According to MACE-MPA-0 (machine-learned potential), Mn substituting for Ga in wurtzite GaN in P63mc (1 in 18) has a substitutional energy of 1.4 eV.

According to r2SCAN meta-GGA, VMoH (vanadium molybdenum hydride) in Cm has a computed E_gap of 0.0 eV.

At the DFT-LDA level, a nanosheet of Sn3GeTe2S2Se4 shows a mean density of states in a window of roughly ±0.4 eV centred on EF of 0.223 states/eV per atom.

At the revTPSS level, a neutral missing germanium atom in ordered Ge0.5Si0.5O2 in P21/c (36-atom cell) (remark: doubtful: the moment doesn't fit the electron count, so bands are partly filled on this k-mesh) shows a total magnetization of the cell of 3.734 μ_B and a maximum site-projected spin moment of 0.411 μ_B.

According to DFT (PBEsol), Cd2Mg5Zn3Te10 (cadmium magnesium zinc telluride) in Pm has a formation energy from the elements of -0.6 eV per atom.

At the r2SCAN meta-GGA level, Sn substituting for Ga (site 1 of 3) in Ga3Al3P2As4 in P3m1 (1 in 9) shows a computed largest gap near EF of 1.309 eV and a computed electronic gap between occupied and empty levels of 0.000 eV.

At the DFT (PBE) level, neutral boron in an interstitial position in TaW2MoSi8 (tantalum tungsten molybdenum silicide) in P2/m (24-atom cell) shows a mean density of states in a window of roughly ±0.4 eV centred on EF of 0.198 states/eV per atom.

At the PBE+D3(BJ) level, InGa2Se2S in Cm shows an average volume per atom of 25 Å^3/atom.

At the DFT (PBEsol) level, a neutral H interstitial in AlScInN3 in P3m1 (24-atom cell, from the pure elements) (remark: doubtful: it includes the strain energy of another functional's geometry) shows an E_f of 1.7 eV.

According to PET-OMAD-S (machine-learned potential), CdPb3Se4 in Pm-3m has a G_VRH of 23.59 GPa, an E_Hill of 61.30 GPa, a highest zone-center phonon frequency of the computed cell of 97.96 cm⁻¹, a Poisson's ratio (Hill) of 0.299, a longitudinal wave velocity of the polycrystalline aggregate of 3.194 km/s and a polycrystalline shear wave velocity of 1.710 km/s.

According to MACE-MPA-0 (machine-learned potential), Al2NP in Pmn21 has a bulk modulus B0 of 115 GPa.

According to DFT (PBE), the (001) surface of rock-salt ZrN in Fm-3m (9.1 Å film) has a mean density of states in a window of roughly ±0.2 eV centred on EF of 0.437 states/eV per atom.